Task: estimate the LDA (VWN) result for AuYTe$_{2}$ in R3m.
Answer: density of states N(E) averaged over approximately E$_{F}$ ± 0.2 eV 0.556 states/eV per atom and mean Fermi speed 1.530 10⁵ m/s

Task: estimate the MACE-MPA-0 (machine-learned potential) result for CoCuSn$_{2}$ in P$\bar{3}$m1.
Answer: atomic volume 18.0 Å³/atom

Task: estimate the HSE06 result for Sc$_{2}$GeSb$_{2}$Te$_{7}$ in P$\bar{3}$m1 (+1% biaxial strain in the (0001) plane).
Answer: calculated band gap 0.70 eV

Q: What does optB88-vdW give for lithium hydrogen selenide in Cc (+1.6% uniaxial strain along [001])?
A: The atomic volume is 18.3 Å³/atom.

Q: What does BEEF-vdW give for FeIr7 in Fm-3m (at 20 GPa) (remark: not the ground state)?
A: The calculated band gap is 0.00 eV.

Q: What does AFQMC give for CaGa$_{2}$SiPN$_{3}$ in Cm?
A: The cohesive energy is 4.523 eV per atom.

Task: estimate the PBEsol result for Ti$_{2}$Si$_{5}$C$_{7}$ in R3m.
Answer: atomic volume 11.0 Å³/atom

Task: estimate the PBEsol result for TiSi$_{3}$C$_{4}$ in P$\bar{4}$m2 (remark: doubtful).
Answer: mean electronic dielectric constant ε$_{∞}$ 9.895 and orientationally averaged refractive index in the long-wavelength limit 3.146

Task: estimate the PBEsol result for Rb$_{2}$NaTcO$_{4}$ in I$\bar{4}$.
Answer: average electron effective mass 1.48 m₀

Q: What does PET-OMat-S+D3(BJ) (machine-learned potential) give for ordered La$_{2}$Te$_{0.5}$Se$_{1.5}$S in Pm?
A: The compression modulus is 30 GPa.

Task: estimate the r2SCAN+SOC result for V$_{2}$RhC in R$\bar{3}$m.
Answer: density of states N(E) averaged over approximately E$_{F}$ ± 0.2 eV 0.757 states/eV per atom and mean Fermi speed 3.385 10⁵ m/s

Task: estimate the r2SCAN+rVV10 result for BSH in P2$_{1}$/m (remark: doubtful: it includes the strain energy of another functional's geometry).
Answer: formation enthalpy -0.30 eV per atom